PbInRh3Se2 [R-3m]
functional: anisotropic Eliashberg theory in PBEsol
superconducting temperature by anisotropic Eliashberg theory: 0.0 K

Ga3CsGe3Te2 [Amm2]
functional: DFT (r2SCAN)
formation energy: -0.30 eV/atom

CsGeBr3 [Pmc21]
functional: r2SCAN+rVV10 with independent particles and r2SCAN+rVV10's gap
electronic permittivity by independent particles: 5.90
spread of the onset of absorption between polarisations: 0.27 eV

NbGa3Ra3Si2O14 [P1]
functional: DFT (r2SCAN)
static dielectric constant: 12.7